First-principles data

Crystal  Symmetry  Case  Method  Remark  E_surf [J m-2]
intermetallic TiV5  C2/m, monoclinic  (201) facet  DFT-r2SCAN  -  2.34
intermetallic Tc2FeAl3  Pmmm, orthorhombic  (110) facet  DFT-r2SCAN  -  1.62
intermetallic Mn3Fe4  I4/mmm, tetragonal  (100) facet  DFT-r2SCAN  -  1.95
strontium rhenium oxide (SrReO4)  I4_1/a, tetragonal  (101) facet  DFT-r2SCAN  -  0.77
YNi4As2  P42/mnm  (110) surface, no spin  DFT-r2SCAN  -  1.52
magnesium tungsten nitride (Mg3WN4)  Pmn2_1, orthorhombic  (230) facet  DFT-r2SCAN  -  1.33
silver indium aluminum telluride (Ag2InAlTe4)  I-4, tetragonal  (110) facet  r²SCAN+rVV10  perhaps lowered by a distortion  0.59
indium aluminum antimonide (InAlSb2)  P-4m2, tetragonal  (001) facet  r²SCAN+rVV10  -  0.78
orthorhombic ScRuSi  -  (112) facet  DFT-r2SCAN  -  1.82
Suzuki-type Na6MgCl8  -  (110) facet  DFT-r2SCAN  -  0.32
cadmium zinc telluride (Cd7ZnTe8)  F-43m, cubic  (331) facet  r²SCAN+rVV10  -  0.47
NiAl3  Pnma  (210) surface, no spin  DFT-r2SCAN  -  1.53
D022-TiGa3  -  (101) facet  DFT-r2SCAN  -  1.39
La3Ni2Ge2  Pbcm  (210) surface, no spin  DFT-PBEsol  -  1.05
barium copper osmium oxide (Ba2CuOsO6)  I4/mmm, tetragonal  (112) facet  DFT-r2SCAN  -  0.65
barium palladium phosphide (BaPd3P2)  C2/m, monoclinic  (001) facet  DFT-r2SCAN  -  0.74
YSb3S6  P21/m  (20-1) surface  r²SCAN+rVV10  -  0.41
BaSeF  Cmce, orthorhombic  (100) facet  r²SCAN+rVV10  -  0.59
Cu2GeSe2S  Cmc21  (001) surface  DFT-r2SCAN  may be polar  0.34
europium zinc germanide (Eu2ZnGe3)  P6_3/mmc, hexagonal  (11-28) facet  DFT-r2SCAN  -  0.84
columbite-(Mn) (manganese niobate)  -  (110) facet  DFT-r2SCAN  -  1.01
AsS2  P2_1, monoclinic  (12-1) facet  r²SCAN+rVV10  -  0.24
Fe3Pt4Al  Pmmm  (001) surface  DFT-r2SCAN  -  2.08
Mn6RhPt  P4/mmm  (111) surface  DFT-r2SCAN  -  1.87
NaAgF4  I4/mcm  (111) surface  DFT-r2SCAN  -  0.41
Ag2CdGeS4  Pmn2_1, orthorhombic  (120) facet  r²SCAN+rVV10  perhaps lowered by a distortion  0.37
T2-MgAl2C2  -  (10-12) facet  DFT-r2SCAN  -  1.75
Y12Ni6Pb  Im-3  (411) surface, no spin  DFT-PBEsol  -  1.31
Ba5Ru2O9(O2)  C2/c  (010) surface  DFT-r2SCAN  -  0.80
C18S2F10  P-1, triclinic  (011) facet  r²SCAN+D4  -  0.12
intermetallic Hf2NbIn  Fm-3m, cubic  (111) facet  DFT-r2SCAN  -  1.98
tetraarsenic trisulfide  Pnma, orthorhombic  (031) facet  r²SCAN+rVV10  -  0.17